Calculated properties

Q: What does RPBE at r2SCAN's lattice give for Ag replacing Zn paired with N replacing O in ZnO (charge -1, C3v symmetry, local vibrational mode: the only one, 2-fold degenerate) (remark: its lab check passed, but had no case like this)?
A: The harmonic wavenumber is 627 cm-1.

Task: estimate the HSE06//r2SCAN+rVV10 result for a single Ir adatom on monolayer MoS2 under 1.5% of biaxial tension (remark: the same calculation in r2SCAN+rVV10 missed its lab check on barriers).
Answer: hopping diffusion barrier in the easiest direction 0.986 eV